First-principles data

## SnGeSi14 (space group P-42m, No. 111)
GGA-PBEsol results
remark: doubtful: the gap is so narrow that the bands may be inverted
m_e*: 0.26 m₀

## AlBN2 (space group P3m1, No. 156), [11-20] axis strained by -3%, remaining dimensions unchanged
PBEsol+D3(BJ) results
hole conductivity effective mass (directional harmonic mean): 0.870 m₀
total energy per atom referenced to zero strain: 11.18 meV/atom
uniaxial stress σ (positive in tension): -15.20 GPa

## SnPtS3Se (space group P3m1, No. 156), +1.6% biaxial strain parallel to (0001), zero out-of-plane strain
optB88-vdW results
calculated direct band gap: 1.144 eV

## barium strontium titanium oxide (BaSrTi2O6) (space group P4/mmm, No. 123)
GGA-PBE results
mean atomic volume: 12.7 Å^3/atom

## indium gallium aluminum phosphide (InGaAlP3) (space group Imm2, No. 44), +3% (001) biaxial strain
GFN1-xTB (tight binding) results
total energy per atom referenced to zero strain: 11.38 meV/atom
avg. in-plane stress (+ = tension): 2.553 GPa

## PbCdSeTe (space group R3m, No. 160), under uniaxial strain of -1.6% in the [0001] direction
PBEsol0 results
calculated band-gap energy: 1.10 eV

## Li4Fe4As3Bi (space group P4mm, No. 99), opposite spins on successive (100) layers
rVV10 results
calculated band-gap energy: 0.00 eV

## scandium indium gallium nitride (Sc2InGaN4) (space group Pmmm, No. 47)
PBE0 results
remark: doubtful: the step to a band edge, which was taken from another method's bands, may not hold here
calculated direct band gap: 2.248 eV

## Ga2PSb (space group P3m1, No. 156), lattice fixed to that of Ga2AsSb
GGA-PBEsol results
calculated band-gap energy: 0.00 eV

## PtNiSi (space group F-43m)
GGA-PBEsol results
ΔH_f: -0.22 eV per atom

## yttrium aluminum nitride (YAlN2) (space group P4/mmm, No. 123)
GGA-PBE results
mean atomic volume: 12.2 Å^3/atom

## Si3CSn2 (space group P3m1)
r²SCAN results
a: 3.878 Å
cell length c: 9.644 Å
density: 4.412 g/cm3
mean nearest-neighbour (NN) spacing: 2.216 Å
shortest C–X distance (X in the first shell): 1.900 Å
longest C bond length in the first coordination shell: 1.900 Å

## MgReAs2 (space group R3m)
PET-OMAD-S (machine-learned potential) results
remark: without LO-TO splitting
highest phonon wavenumber at q = 0 (without LO–TO splitting): 304 1/cm

## Mo6CaS8 (space group R-3)
GGA-PBEsol results
density: 5.420 g/cm3
mean nearest-neighbour (NN) spacing: 2.421 Å
a: 9.056 Å
cell length c: 11.29 Å
average of the 8 shortest interatomic distances from the Ca site: 2.956 Å
expt.: a = 9.19, c = 11.29 Å (rhombohedral, hexagonal axes)

## potassium lithium telluride (KLiTe) (space group P4/nmm, No. 129), +3% biaxial strain parallel to (001), zero out-of-plane strain
LDA results
m_e*: 0.23 m₀

## cobalt hafnium zirconium silicide (Co4HfZrSi4) (space group Cmmm, No. 65), pressurized to 10 GPa
LAK results
electronic density of states near the Fermi level (within about 0.2 eV): 0.382 states/eV per atom

## thallium sodium lead iodide (TlNaPb2I6) (space group P4/mmm, No. 123)
PET-MAD-S 1.6 (machine-learned potential) results
lowest zone-centre optic mode frequency (negative when imaginary): -84.70 1/cm

## V2RuFe intermetallic (space group P4/mmm, No. 123), -1.6% (100) biaxial strain
GGA-PBEsol results
net magnetic moment μ: 0.30 μ_B/atom

## AgO4I (space group I-42m, No. 121)
vdW-DF results
remark: without LO-TO splitting
highest phonon wavenumber at q = 0 (without LO–TO splitting): 647 1/cm

## lanthanum scandium oxide (LaScO3) (space group P3m1, No. 156), pressurized to 4 GPa
r²SCAN results
a: 3.674 Å
cell length c: 5.758 Å
density: 5.718 g/cm3
mean nearest-neighbour (NN) spacing: 2.185 Å
shortest Sc–X distance (X in the first shell): 1.995 Å
longest Sc bond length in the first coordination shell: 2.135 Å
expt.: LaScO3 (perovskite, Pnma) at ambient pressure: density 5.786 g/cm³ (from unit-cell volume)

## Li4SrSe2I2 (space group P4/mmm, No. 123)
GGA-PBEsol results
calculated band-gap energy: 2.00 eV

## VTiCN (space group R3m, No. 160)
WC results
electronic density of states near the Fermi level (within about 0.2 eV): 0.427 states/eV per atom
average Fermi velocity: 4.227 10⁵ m/s

## NbW3S5Se3 (space group Pm, No. 6)
PBE+D3(BJ) results
remark: doubtful
electronic density of states near the Fermi level (within about 0.4 eV): 0.264 states/eV per atom

## sodium zirconium chloride (Na2Zr3Cl8) (space group R3m, No. 160)
r²SCAN results
density: 3.259 g/cm3
mean nearest-neighbour (NN) spacing: 2.635 Å
a: 7.159 Å
cell length c: 20.78 Å
average of the 8 shortest interatomic distances from the Zr site: 2.725 Å